Calculations on a Zn atom (bonded to 4 O; 3.66 Å from the defect) at an O vacancy (charge +2; the missing O was bonded to 1 In and 3 Zn; nearest metals Zn at 2.3 Å, Zn at 2.3 Å, Zn at 2.5 Å, In at 2.5 Å and Zn at 3.1 Å) in amorphous In-Zn oxide (In:Zn = 1:3) with HSE06 on r2SCAN geometries (remark: such values missed their lab check; a learned potential made the glass; includes a lasting rearrangement of the glass) yield a ⁶⁷Zn quadrupolar coupling constant C_Q of 22.7 MHz. With r2SCAN on HSE06 geometries, we obtain for the complex formed by Hf at the Al position and La at the Al position (Hf_Al–La_Al) in α-Al2O3 (charge 0, spin 1/2, about C3 symmetry, nucleus: Hf with 6 O at 2.06 to 2.11 Å, part of the defect and with the most spin) (remark: hardly checked against measurements for such a metal; the orbital term is left out, and may be large; the isotropic part lacks core polarization) a ¹⁷⁷Hf Fermi contact hyperfine interaction of 23.1 MHz and an axial part (A∥ − A_iso)/2 of the ¹⁷⁷Hf hyperfine tensor of 6.33 MHz.